Simulation summary

| crystal | space group | method | remark | highest-frequency Γ mode without LO–TO splitting [cm⁻¹] |
|---|---|---|---|---|
| PbSi8C | R3m | PET-MAD-S 1.6 (machine-learned potential) | without LO-TO splitting | 754 |